Calculations on C migration by the vacancy mechanism in TiN in Fm-3m (rock-salt, on N's site, paired with a vacancy of N) with r2SCAN yield a migration barrier in all three dimensions of 4.54 eV and an energy of the highest-lying transition state in which the impurity atom moves of 4.54 eV.